At the DD-PBE0 level, the (011) twin boundary in monoclinic HfO2 with N substituted on an O site (charge -1, one solute atom per 1.13 nm²) (remark: not checked against measurements; no finite-size charge correction; the two grains differ in potential) shows a segregation energy from a substitutional site in bulk HfO2 (negative if bound) (most stable site) of -0.55 eV.